DFT results

compound; space group; method; result
Mg2InN; P63/mmc, #194; PET-OMAD-S (machine-learned potential); "Hill shear modulus 31.27 GPa; isotropic Young's modulus in the Voigt–Reuss–Hill (VRH) scheme 80.73 GPa; elastic constant C11 163.2 GPa; elastic constant C12 50.03 GPa; elastic constant C13 17.28 GPa; elastic constant C33 106.2 GPa"
zinc-blende manganese selenide; F-43m, #216; r2SCAN meta-GGA; "Hill shear modulus 14.30 GPa; isotropic Young's modulus in the Voigt–Reuss–Hill (VRH) scheme 39.56 GPa; elastic constant C11 68.75 GPa; elastic constant C12 50.48 GPa; elastic constant C44 19.30 GPa; highest spin moment of any atom 4.492 μB"
Sr2Cu3Al6; P-62m, #189; PET-MAD-S 1.6 (machine-learned potential); "Hill shear modulus 37.54 GPa; isotropic Young's modulus in the Voigt–Reuss–Hill (VRH) scheme 93.35 GPa; elastic constant C11 108.2 GPa; elastic constant C12 37.93 GPa; elastic constant C13 37.72 GPa; elastic constant C33 102.8 GPa"
LiMn3Pt4Sn4; P-43m, #215; SevenNet-l3i5 (machine-learned potential); "Hill shear modulus 20.62 GPa; isotropic Young's modulus in the Voigt–Reuss–Hill (VRH) scheme 57.52 GPa; largest normal-mode wavenumber at the simulation cell's Brillouin-zone center 299.0 cm⁻¹; formation energy referenced to the F-43m phases of LiPtSn and MnPtSn 14.72 meV atom⁻¹; isotropic Poisson ratio (VRH) 0.395; polycrystalline P-wave velocity 3.475 km s⁻¹"